t-HfO2:Ca (P42/nmc) with 6.25% Ca on the cation sublattice and 3.12% charge-compensating V_O on the O sublattice, clamped to the polar phase's (001) plane at +2% biaxial strain, in its own lowest orientation, one quasi-random Hf30Ca2O62 cell | PBEsol (remark: not checked against measurements; the tetragonal cell is distorted, and is tetragonal only on average) | smallest pseudocubic lattice constant 5.023 Å | middle pseudocubic lattice parameter 5.122 Å | longest pseudocubic axis 5.343 Å
Ge(100)-(2×1), with one H on each dimer atom, butanethiol adsorbed, 1.28 nm² cell, gas at 10 Pa | transition-state theory on rev-vdW-DF2//r2SCAN+rVV10 (remark: not checked against measurements) | log10 θ_eq of the intact molecule at 250 °C, neglecting reactions -9.7
nitrogen-on-oxygen substitutional defect in amorphous indium-gallium-zinc oxide (In:Ga:Zn molar ratio of 3:1:1), at an O site originally bonded to In at 2.12 Å, In at 2.24 Å, In at 2.34 Å, In at 2.37 Å | HISS (remark: a learned potential made the glass; not checked against measurements, and a related check on crystals missed; one site in one model; includes a lasting rearrangement of the glass) | (1+/1−) transition level below the conduction band 0.66 eV | (1+/1−) transition level above the valence band 2.41 eV
Si(100)-(2×1), with one H on each dimer atom, etch step (*Si)2(*SiH)SiF + HF(g) → (*Si)(*SiH)SiF2 + *SiH (HF breaking the Si-Si back bond; biaxially strained by -2%), 1.14 nm² cell | HSE06-D3(BJ)//r2SCAN+rVV10 with a ωB97M-V cluster correction (remark: not checked against measurements) | adsorption energy ΔE_ads of the unreacted species (more negative = more strongly bound) -0.34 eV | energy change on forming the product from the separated reactants -0.76 eV
AlCl3 on the fluorinated rutile GeO2(110) surface carrying 5.6 terminal and 5.6 bridging F atoms per nm², coverage 0.93 per nm², reacted: split into AlFCl2 (with F from the surface, on F) and Cl (on Ge), 1 Al-Cl bond opened | RPBE-D3//r2SCAN+rVV10 (remark: not checked against measurements; depends on the slab's thickness; counts from the monomer, though the vapour can be largely dimers; other products may be lower) | reactive chemisorption energy, gas-phase reference (negative = exothermic) -0.78 eV
gaseous Ga(OAc)2, name: bis(acetato)gallium | B2GP-PLYP-D3(BJ)//ωB97X-D3(BJ) (remark: not checked against measurements) | IE_v 8.01 eV | adiabatic ionisation potential (AIP) 6.41 eV | vertical electron affinity 1.20 eV | adiabatic electron affinity (AEA) for forming the rearranged anion 2.31 eV | anion vertical detachment energy (after anion rearrangement) 3.80 eV
As2Se3 (space group C2/m), Ge on As's site, on the 4i site with 6 Se neighbours at a mean 2.68 Å, in the growth that favours it most, with chemical potentials relative to the elements of -0.49 eV for Ge and 0 eV for As | r2SCAN+rVV10 with HSE06 band edges (remark: not checked against measurements) | formation energy in the +1 charge state with the Fermi level at the valence band maximum 0.18 eV | formation energy in the 0 charge state with the Fermi level at the valence band maximum 0.53 eV | formation energy in the -1 charge state with the Fermi level at the valence band maximum 1.03 eV | defect formation energy with E_F halfway between the VBM and CBM 0.50 eV
product complex of the gas-phase ligand exchange Ir(acac)(CO)2 + BH3 → IrH(CO)2 + BH2OC(CH3)(CHC(CH3)(O)), singlet; acac: acetylacetonate | ωB97X-D3(BJ) | separation of the boron and oxygen atoms between which the reaction forms a bond 1.49 Å | Mayer bond order of the B–O bond formed in the reaction 1.77